Simulation summary

## layered Ruddlesden-Popper perovskite Sr<sub>3</sub>Sn<sub>2</sub>O<sub>7</sub>, relaxed to zero stress
HSE06 on r2SCAN+rVV10 geometries results
remark: not checked against measurements
energy relative to 2 perovskite SrSnO3 + 1 rock-salt SrO: -165.6 meV per formula unit